{"compound": "wurtzite AlN", "space_group": "P63mc", "system": "Hf on Al's site, charge -1, spin 1, about Cs symmetry, nucleus: Al with 4 N at 1.90 to 1.94 Å, 2.9 Å from the atom with the most spin, mean of 2 alike", "method": "DD-PBE0 on HSE06 geometries", "remark": "the ground state is unsure", "aluminum-27 nuclear quadrupole coupling eQV_zz/h [MHz]": -3.65, "Voronoi atomic spin population ρ [electrons]": 0.159}